Within PBEsol on r2SCAN geometries, Ti migration by the interstitial mechanism in HfC (Fm-3m) (remark: not checked against measurements) is found to have a migration barrier in all three dimensions of 1.68 eV and a formation energy of the highest transition state for Ti migration, referenced to bulk Ti of 8.97 eV. Within ωB97M-V//ωB97X-D3(BJ), the gas-phase oxidative addition NbCp(CO)3 + CH3CH2I → Nb(C2H5)CpI(CO)3 (remark: this method missed its lab check on transition metals' reaction enthalpies) is found to have a ΔH_rxn at 298 K of -172.4 kJ/mol, a molar Gibbs energy change on reaction at 100 °C and a pressure of 1 bar of -102.8 kJ/mol, a molar Gibbs energy change on reaction at 200 °C and a pressure of 1 bar of -83.8 kJ/mol, a molar Gibbs energy change on reaction at 300 °C and a pressure of 1 bar of -65.0 kJ/mol and a molar Gibbs energy change on reaction at 400 °C and a pressure of 1 bar of -46.3 kJ/mol. GaEt3 adsorbed on fluorinated bixbyite In2O3(111), with 3.4 bridging F per nm² (coverage 0.56 per nm², intact) was studied in RPBE-D3//r2SCAN+rVV10 (remark: not checked against measurements; at best metastable, as a reacted form is lower in r2SCAN+rVV10), where its adsorption energy (negative if bound) equals -0.85 eV. Within r2SCAN+rVV10, the AlN (0001) face bearing H2O on one in four first-layer Al atoms and OH on all the others, once it has adsorbed 8.0 HCl/nm² (1.00 nm² cell) (remark: a rebuilt layer, which a real surface needn't reach; the polar slab has an unscreened field; the starting surface has a lower form) is found to have a ⟨q_Bader⟩ before modification, lifted surface Al bonded to 1 added Cl of 2.52 e and a mean Bader charge of lifted surface Al bonded to 1 Cl from the added atoms, after modification of 2.57 e. The band of the antisymmetric W-C stretch of C bonded to O and three W (one mode per cell) at the reacting site after the step Ru(dmbd)(CO)3 → Ru(dmbd)(CO)2* + CO* (dmbd = 2,3-dimethylbutadiene) on bare W(110) (1.1 nm² cell) was studied in r2SCAN+rVV10 (remark: the product may have lower forms), where its d_avg of the bonds involved in the stretching mode equals 2.076 angstrom, its Cartesian harmonic force constant k coupling the two atoms along their bond equals 11.3 eV/Å² and its participation of the named motion in the band equals 53 %. Zn_{Ga}-Zn_{Ga} in beta-Ga2O3 (in its lowest form at each charge) was studied in r2SCAN (remark: the supercell may bias an open shell's anisotropy; not checked against measurements), where its lowest eigenvalue of the elastic dipole tensor in charge state -1, with the Fermi level at the VBM (positive for lattice expansion) equals 5.2 eV, its intermediate principal value of the elastic dipole tensor (positive = expansive) for charge state -1, Fermi level at the VBM equals 5.4 eV and its maximum principal elastic dipole, charge -1, EF − E_VBM = 0 (positive for expansion) equals 8.4 eV. the dissociation of RuCl2(CO)3* into RuCl(CO)3* and Cl* on the Al-terminated RuAl(100) surface precovered with 14.9 Al atoms/nm² (1.07 nm² cell) was studied in RPBE//rev-vdW-DF2 (remark: it may split as it lands; the layer is metastable; a lower path, on which other bonds change too, may exist), where its transition-state energy relative to the adsorbed reactant equals 0.64 eV. Within DLPNO-CCSD(T)/CBS//B3LYP-D4 plus ωB97M-V/SMD solvation, the aqueous oxidation of the Si-H bond of SiH2(NH2)-H (a cluster model of hydrogen-rich nitride or polysilazane) by peracetic acid (3 further explicit waters, etchant at 1 mol/L, multistep oxidation) (remark: this method missed its lab check) is found to have a Gibbs free energy of the reactant complex relative to the separated reactants at 25 °C of 21.7 kJ/mol, a Gibbs free energy of the intermediate (adduct) relative to the separated reactants at 25 °C of -24.0 kJ/mol, a Gibbs energy at 25 °C of the 2nd TS (forming bond H–O, breaking bonds Si–H and O–O) minus that of the separated reactants of 33.8 kJ/mol and a relative free energy of the product complex (PC) at 25 °C, with the sum of the isolated reactants set to zero of -469.3 kJ/mol.